acetylacetone (enol) adsorbed on bare Co(0001), coverage 1.19 per nm², intact by vdW-DF2 => shortest C-Co bond length between adsorbate and surface 2.10 Å